DFT results

[rev-vdW-DF2] reaction Ru(dmpd)* + H* → Ru* + Hdmpd* on Ru(10-15), Hdmpd: 2,4-dimethyl-1,3-pentadiene, dmpd: 2,4-dimethylpentadienyl (remark: this method missed its lab check; the saddle is only one stage's, and another may be higher; DFT didn't follow the whole path): activation barrier from the separately adsorbed reactants = 1.29 eV
[optB88-vdW//rev-vdW-DF2] surface reaction CH2CHCCH2* + O* ⟶ CH2CHCCH* + OH* on the Mo(110) slab (remark: the same calculation in rev-vdW-DF2 missed its lab check; a lower path, on which other bonds change too, may exist): activation barrier from the separately adsorbed reactants = 1.66 eV